DFT results

CoMnNa2O4 in I-4m2 by PW91 → highest spin magnetic moment among all atomic sites 3.535 μ_B